Calculations on KAu in I4/mmm with rev-vdW-DF2 yield a net magnetic moment of 0.00 μB per atom.
With PBE, we obtain for Cu3 S2 Se2 Ta1 in P-4m2, no. 115 a net magnetic moment of 0.00 μB per atom.